Simulation summary

rutile SnO2 in P42/mnm, Ga on Sn's site next to interstitial H, charge 0, Cs symmetry, local vibrational mode: the highest of 4, mainly a stretch of O-H | r2SCAN meta-GGA (remark: the neighbours' giving way would lower it by roughly 2%) | v = 0 → 1 transition wavenumber in this mode's one-dimensional anharmonic potential: 3233 cm⁻¹ | anharmonic first-overtone frequency: 6224 cm⁻¹ | anharmonic fundamental ν_01 after H → D isotopic substitution: 2399 cm⁻¹ | frequency ratio r = ω_H/ω_D including anharmonicity: 1.348 | (ν_anh − ν_harm)/ν_harm: -6.3 %
GaP (gallium phosphide), vacancy–H complex (V_Ga–H_i), charge -2, C3v symmetry, local vibrational mode: the highest of 3, mainly a stretch of P-H | r2SCAN meta-GGA | v = 0 → 1 transition wavenumber in this mode's one-dimensional anharmonic potential: 2209 cm⁻¹ | anharmonic first-overtone frequency: 4284 cm⁻¹ | anharmonic fundamental ν_01 after H → D isotopic substitution: 1613 cm⁻¹ | frequency ratio r = ω_H/ω_D including anharmonicity: 1.370 | (ν_anh − ν_harm)/ν_harm: -5.4 %
cuprite Cu2O, Na–H complex (Na_Cu–H_i), charge +1, C1 symmetry, local vibrational mode: the highest of 6, mainly a stretch of O-H | r2SCAN meta-GGA (remark: the structure may be metastable in r2SCAN; the neighbours' giving way would lower it by roughly 2%) | v = 0 → 1 transition wavenumber in this mode's one-dimensional anharmonic potential: 3101 cm⁻¹ | anharmonic first-overtone frequency: 5897 cm⁻¹ | anharmonic fundamental ν_01 after H → D isotopic substitution: 2314 cm⁻¹ | frequency ratio r = ω_H/ω_D including anharmonicity: 1.340 | (ν_anh − ν_harm)/ν_harm: -7.9 %
cubic Y2O3 in Ia-3, Si–H complex (Si_Y–H_i), charge 0, C3 symmetry, local vibrational mode: the highest of 4, mainly a stretch of Si-H | r2SCAN meta-GGA (remark: the structure may be metastable in r2SCAN) | v = 0 → 1 transition wavenumber in this mode's one-dimensional anharmonic potential: 2261 cm⁻¹ | anharmonic first-overtone frequency: 4440 cm⁻¹ | anharmonic fundamental ν_01 after H → D isotopic substitution: 1643 cm⁻¹ | frequency ratio r = ω_H/ω_D including anharmonicity: 1.376 | (ν_anh − ν_harm)/ν_harm: -3.5 %
wurtzite AlN in P63mc, Li on Al's site next to interstitial H, charge +1, Cs symmetry, local vibrational mode: the only one, mainly a stretch of N-H | r2SCAN meta-GGA (remark: the ground state's spin is unsure; the neighbours' giving way would lower it by roughly 1%) | v = 0 → 1 transition wavenumber in this mode's one-dimensional anharmonic potential: 3339 cm⁻¹ | anharmonic first-overtone frequency: 6545 cm⁻¹ | anharmonic fundamental ν_01 after H → D isotopic substitution: 2459 cm⁻¹ | frequency ratio r = ω_H/ω_D including anharmonicity: 1.358 | (ν_anh − ν_harm)/ν_harm: -3.9 %
θ-Al2O3 in C2/m, vacancy of Al next to interstitial H, charge 0, C1 symmetry, local vibrational mode: the only one, mainly a stretch of O-H | r2SCAN meta-GGA | v = 0 → 1 transition wavenumber in this mode's one-dimensional anharmonic potential: 3538 cm⁻¹ | anharmonic first-overtone frequency: 6895 cm⁻¹ | anharmonic fundamental ν_01 after H → D isotopic substitution: 2610 cm⁻¹ | frequency ratio r = ω_H/ω_D including anharmonicity: 1.355 | (ν_anh − ν_harm)/ν_harm: -4.7 %